Calculated properties

Formula	Space group	Method	Result
chalcopyrite copper gallium telluride	-	strained cells' levels (r²SCAN, without spin-orbit coupling)	hole deformation potential 2.2 eV
W3Ti	Fm-3m, cubic	the Boltzmann equation for a metal (r²SCAN, scaled by Ziman's formula, with PBEsol's spin-orbit correction)	phonon contribution to the electrical resistivity at 77 K (Ziman formula) 1.07 μΩ·cm